Computed values

Q: What does harmonic transition-state theory on r2SCAN+rVV10//rev-vdW-DF2 give for the reaction CHCCCHCHC* → CCHCHC* + CHC* on Rh(211) (remark: the same calculation in rev-vdW-DF2 missed its lab check on barriers; the slab's lower magnetic state isn't used)?
A: The log10 of the forward rate coefficient in s⁻¹ at 200 °C is 2.8, the log10 of the forward rate coefficient in s⁻¹ at 300 °C is 4.7, the log10 of the forward rate coefficient in s⁻¹ at 400 °C is 6.0 and the log10 k_b (s⁻¹ per site, unit coverages) at 300 °C is -3.1.

Q: What does harmonic transition-state theory on r2SCAN+rVV10//rev-vdW-DF2 give for the surface reaction HN(CH3)2_ads → N(CH3)2_ads + H_ads on single-crystal Mo(110) (remark: the same calculation in rev-vdW-DF2 missed its lab check on barriers)?
A: The log10 of the forward rate coefficient in s⁻¹ at 200 °C is 5.7, the log10 of the forward rate coefficient in s⁻¹ at 300 °C is 7.0, the log10 of the forward rate coefficient in s⁻¹ at 400 °C is 7.9, the log10 k_b (s⁻¹ per site, unit coverages) at 300 °C is -1.4 and the log10 of the reactive sticking probability at 300 °C is 0.0.

Q: What does harmonic transition-state theory on RPBE//rev-vdW-DF2 give for SiClCH3* dissociation into CH3* and SiCl* on Ru(0001)?
A: The log10 of the forward rate coefficient in s⁻¹ at 200 °C is 5.1, the log10 of the forward rate coefficient in s⁻¹ at 300 °C is 6.3, the log10 of the forward rate coefficient in s⁻¹ at 400 °C is 7.3 and the log10 k_b (s⁻¹ per site, unit coverages) at 300 °C is 6.5.